Calculated properties

Calculations on the (11-20) surface of Al3NPAs [P3m1] (3.7 Å film) with HSEsol yield a calculated band gap Eg of 2.42 eV.

With r²SCAN+D3(BJ), we obtain for ReWMo2P4I4 [Pm] a mean atomic volume of 22.4 Å^3/atom.

Calculations on a neutral silver-site vacancy (VAg) in AgBiS2 [R-3m] (28-atom cell, from the pure elements) with PBE (remark: doubtful: it includes the strain energy of another functional's geometry) yield an energy of formation of 0.04 eV.

Calculations on the hexagonal La2O2S (11-20) surface (4.1 Å film) with PBE+D3 yield an ionization potential (IP) of 4.53 eV.

Calculations on a neutral antimony-on-indium antisite (SbIn) (next to 3 P and 1 Sb) in In2PSb [P3m1] (36-atom cell) with PBEsol yield an electronic density of states near the Fermi level (within about 0.4 eV) of 0.097 states/eV per atom.

Calculations on Si7C4Ge3 [R3m] with PET-OMat-S (machine-learned potential) yield an enthalpy of formation of 0.29 eV/atom.

With PBEsol, we obtain for the Zn5Se3Te2 (100) surface [Imm2] (8.2 Å film) a conduction band minimum below the vacuum level of 3.64 eV.

Calculations on a neutral titanium-site vacancy (VTi) (next to 6 S) in TiSSe [P-3m1] (24-atom cell, from the pure elements) with PBE+D3(BJ) yield an energy of formation of 7.34 eV.

With r2SCAN, we obtain for Si substituting for In (next to 3 As and 1 P) in CuPt-ordered In2PAs [R3m] (1 in 14) (remark: doubtful) a substitution energy E_sub of 1.06 eV.

With PBE+D3(BJ), we obtain for Ca3AsPO8 [R3m] an enthalpy of formation of -2.65 eV/atom.

Calculations on GeSiO4 [Pmmm] with r2SCAN (remark: doubtful: it includes the strain energy of another functional's geometry) yield an enthalpy of formation of -2.35 eV/atom.

With PBEsol, we obtain for Heusler Co2MnGa an electronic density of states near the Fermi level (within about 0.2 eV) of 0.543 states/eV per atom, a mean Fermi velocity ⟨vF⟩ of 1.920 10⁵ m/s, a spin polarization around the Fermi energy of 76.17 % and a max. atomic spin moment ms of 2.659 Bohr magnetons. In the lab, it shows an ordered moment of 3 μB (L21, for Mn).

Calculations on SnGeSi2O8 [C2] with r2SCAN yield a calculated band gap Eg of 3.58 eV.

Calculations on In3AlGaN5 [Cm] with vdW-DF-C09 yield a mean atomic volume of 13.8 Å^3/atom.

Calculations on W4S5Se3 [P3m1] with PBE+D3(BJ) yield a calculated width of the largest electronic gap close to EF of 0.649 eV and a calculated energy separation between the highest filled and lowest empty states of 0.649 eV.

With PBE+D3(BJ), we obtain for a two-dimensional crystal of O1-NiO2 [P-3m1] (1 layer) an ionization potential (IP) of 8.18 eV.

Calculations on a mercury atom occupying a zinc lattice site (HgZn) (next to 4 S) in Zn5S4Se [I-4] (1 in 15) with PBE yield a unit-cell parameter a of 8.756 Å, a c of 5.538 Å, an average distance from the dopant site to its 4 nearest neighbors of 2.563 Å and a relative change in mean atomic volume of 1.859 %.

With RPBE, we obtain for the Mg2AsCl (11-20) surface [R3m] (4.4 Å film) a conduction band minimum below the vacuum level of 3.44 eV.

Calculations on AgAlCl4 [C2/m] with PBE+D3(BJ) yield a lowest q = 0 optical phonon frequency ν_opt (minus sign if imaginary) of 39.87 cm^-1.

Calculations on the (10-10) surface of anti-CdI2-type Ti2O [P-3m1] (7.7 Å film) with PBE yield an E_vac − EF of 3.61 eV.

With rev-vdW-DF2, we obtain for neutral interstitial lithium (Li_{i}) in SnSi3Ge4 [P1] (32-atom cell, from the pure elements) (remark: doubtful: it includes the strain energy of another functional's geometry) an energy of formation of -0.06 eV.

With vdW-DF-cx, we obtain for the r-TiAl2 (001) surface (18.2 Å film) an electronic density of states near the Fermi level (within about 0.2 eV) of 0.457 states/eV per atom.

With PBEsol, we obtain for the SnSi2Ge3 (100) surface [I-4m2] (8.1 Å film, hydrogen-capped) an ionization potential (IP) of 4.36 eV.

Calculations on the Cu2InAlO4 (11-20) surface [P-3m1] (7.7 Å film) with PBEsol+U yield a conduction band minimum below the vacuum level of 4.24 eV.

Calculations on Nb2Sn2S5Se3 [Cm] with rev-vdW-DF2 yield a mean atomic volume of 23.4 Å^3/atom.

Calculations on In2SeS [P-6m2] (under +0.8% of biaxial strain in the (0001) plane) with PBE+D3(BJ) yield a calculated width of the largest electronic gap close to EF of 0.390 eV and a calculated energy separation between the highest filled and lowest empty states of 0.390 eV.

Calculations on a two-dimensional crystal of VS2 [P-3m1] (1 layer) with LDA yield an energy of cleavage of 0.35 J/m^2.

With PBEsol, we obtain for Hf2Ti2NbN5 [Imm2] an electronic density of states near the Fermi level (within about 0.4 eV) of 0.415 states/eV per atom.

Calculations on the HfMoN2 (11-20) surface [P-6m2] (7.3 Å film) with PBE yield an average distance from each atom to its closest neighbor of 2.073 Å, a distance between the top and bottom atomic planes of the slab of 6.179 Å and a min. internuclear distance of 2.007 Å.

With PBEsol, we obtain for a slab cut parallel to the (10-10) plane of In2BiTe3 (about 8 Å thick ({211} on the underlying cubic axes)) a unit-cell parameter a of 4.414 Å, a b-axis lattice constant of 10.93 Å, an average distance from each atom to its closest neighbor of 2.993 Å and a thickness t measured between outermost atomic centres of 6.199 Å.

Calculations on the Mn2Au5 (100) surface [C2/m] (9.0 Å film) with LDA yield a net spin moment of 1.23 μB/atom.

With PBEsol, we obtain for the YNbN2S (11-20) surface [P-6m2] (5.5 Å film) an ionization potential (IP) of 5.41 eV.